DD-r2SCAN gives the Sb–Te complex (Sb_Si–Te_Si) in Si (ground-state configuration in each charge state) a relaxation volume in charge state 0 of 22.4 Å^3, a rate of change of formation energy with (001) in-plane biaxial tensile strain at charge 0 of -175 meV/%, a strain sensitivity of the defect formation energy under [110] uniaxial tensile stress, signed minimum over orientations (q = 0) of -98 meV/% and a strain sensitivity of the defect formation energy under [110] uniaxial tensile stress, signed maximum over orientations (q = 0) of -66 meV/%.
HSEsol gives a Ga-on-Sb antisite in GaSb (ground-state configuration in each charge state) (remark: not checked against measurements) a relaxation volume of the defect with charge -1, electron chemical potential at the VBM of -8.6 Å^3, a relaxation volume for q = -1, E_F at the CBM of -31.5 Å^3, a dΔE_f/dε for (001) in-plane biaxial strain (positive in tension), q = -1, ε_F = 0 at the VBM of 35 meV/%, a minimum ∂E_form/∂ε over orientations, uniaxial tension along [110] with lateral relaxation, charge state -1, Fermi level at E_v of -5 meV/% and a max. dE_f/dε over orientations (uniaxial stress ∥ [110], tensile ε > 0, q = -1, E_F = E_VBM) of 39 meV/%.
DD-r2SCAN predicts that N on O's site next to interstitial H in Si2N2O [Cmc21] (in its lowest form at each charge) (remark: the pair may not be bound; not checked against measurements) has a relaxation volume of the defect with charge -2, electron chemical potential at the VBM of 11.3 Å^3, a relaxation volume for q = -2, E_F at the CBM of -9.0 Å^3, a dΔE_f/dε for (001) in-plane biaxial strain (positive in tension), q = -2, ε_F = 0 at the VBM of -246 meV/% and a strain derivative of the defect formation energy under uniaxial tension along [100], charge state -2, Fermi level at the VBM of -190 meV/%.
HSE predicts that the Sc–Li complex (Sc_Hf–Li_i) in monoclinic HfO2 [P2_1/c, monoclinic] (ground-state configuration in each charge state) (remark: not checked against measurements) has a relaxation volume in charge state 0 of 1.9 Å^3, a rate of change of formation energy with (001) in-plane biaxial tensile strain at charge 0 of -37 meV/% and a dE_f/dε (uniaxial stress ∥ [100], tensile ε > 0, q = 0) of -36 meV/%.
DD-r2SCAN predicts that the Al–B complex (Al_Si–B_Si) in zinc blende SiC (ground-state configuration in each charge state) (remark: the pair may not be bound; not checked against measurements) has a relaxation volume of the defect with charge -2, electron chemical potential at the VBM of -1.9 Å^3, a relaxation volume for q = -2, E_F at the CBM of -1.3 Å^3, a minimum dE_f/dε over defect orientations for biaxial tensile strain in the (001) plane, q = -2, E_F at the VBM of 30 meV/%, a max. slope of formation energy vs. (001) biaxial tensile strain across orientational variants of the defect, q = -2, E_F = VBM of 40 meV/%, a minimum ∂E_form/∂ε over orientations, uniaxial tension along [110] with lateral relaxation, charge state -2, Fermi level at E_v of 15 meV/% and a max. dE_f/dε over orientations (uniaxial stress ∥ [110], tensile ε > 0, q = -2, E_F = E_VBM) of 24 meV/%.
r²SCAN predicts that the Ca–O complex (Ca_Al–O_N) in AlN (ground-state configuration in each charge state) (remark: not checked against measurements) has a relaxation volume in charge state 0 of 10.3 Å^3, a rate of change of formation energy with (001) in-plane biaxial tensile strain at charge 0 of -260 meV/%, a strain sensitivity of the defect formation energy under [100] uniaxial tensile stress, signed minimum over orientations (q = 0) of -105 meV/% and a strain sensitivity of the defect formation energy under [100] uniaxial tensile stress, signed maximum over orientations (q = 0) of -69 meV/%.
DD-r2SCAN predicts that Zn on Ga's site next to interstitial Li in zinc-blende GaAs [F-43m] (in its lowest form at each charge) has a relaxation volume in charge state 0 of 6.9 Å^3, a lower bound over defect orientations of the formation energy change per unit tensile biaxial strain in the (001) plane, defect charge 0 of -39 meV/%, a (dE_f/dε_∥)_max over orientations, (001) biaxial strain, tension positive, q = 0 of -36 meV/%, a strain sensitivity of the defect formation energy under [110] uniaxial tensile stress, signed minimum over orientations (q = 0) of -21 meV/% and a strain sensitivity of the defect formation energy under [110] uniaxial tensile stress, signed maximum over orientations (q = 0) of -18 meV/%.
r²SCAN gives the Ta–H complex (Ta_Zr–H_i) in monoclinic ZrO2 (ground-state configuration in each charge state) (remark: the pair may not be bound; not checked against measurements) a relaxation volume of the defect with charge +2, electron chemical potential at the VBM of -5.1 Å^3, a relaxation volume for q = +2, E_F at the CBM of -4.9 Å^3, a dΔE_f/dε for (001) in-plane biaxial strain (positive in tension), q = +2, ε_F = 0 at the VBM of 63 meV/% and a strain derivative of the defect formation energy under uniaxial tension along [100], charge state +2, Fermi level at the VBM of 87 meV/%.
r²SCAN predicts that Cl interstitial migration in Mo2C [Pbcn, orthorhombic] (2D migration within the (010) plane, highest saddle point, Cl with 6 Mo + 4 C neighbours, host C relaxed off-site) (remark: rough, from a coarse k-mesh) has a V_rel of 17.6 Å^3.
r²SCAN predicts that the In–N complex (In_Ge–N_Ge) in Ge (ground-state configuration in each charge state) has a relaxation volume in charge state 0 of -15.2 Å^3, a rate of change of formation energy with (001) in-plane biaxial tensile strain at charge 0 of 89 meV/%, a strain sensitivity of the defect formation energy under [110] uniaxial tensile stress, signed minimum over orientations (q = 0) of 40 meV/% and a strain sensitivity of the defect formation energy under [110] uniaxial tensile stress, signed maximum over orientations (q = 0) of 47 meV/%.
HSE predicts that the C–Sn complex (C_Si–Sn_Si) in α-quartz SiO2 [P3_221, trigonal] (ground-state configuration in each charge state) (remark: not checked against measurements) has a relaxation volume of the defect with charge +1, electron chemical potential at the VBM of -2.5 Å^3 and a relaxation volume for q = +1, E_F at the CBM of 14.3 Å^3.
HSE predicts that a native In interstitial in InP (ground-state configuration in each charge state) has a relaxation volume of the defect with charge +3, electron chemical potential at the VBM of 33.8 Å^3, a relaxation volume for q = +3, E_F at the CBM of 76.4 Å^3, a dΔE_f/dε for (001) in-plane biaxial strain (positive in tension), q = +3, ε_F = 0 at the VBM of -136 meV/% and a strain derivative of the defect formation energy under uniaxial tension along [110], charge state +3, Fermi level at the VBM of -67 meV/%.